- tetragonal (P42/nmc) HfO₂ co-doped with Y on 6.25% and Gd on 6.25% of the cation sites, with compensating vacancies on 3.12% of the O sites, stress-free, one quasi-random Hf28Y2Gd2O62 cell: r2SCAN+rVV10 (remark: the tetragonal cell is distorted, and is tetragonal only on average) mean bond length of Y 2.308 Å, mean bond length of Gd 2.381 Å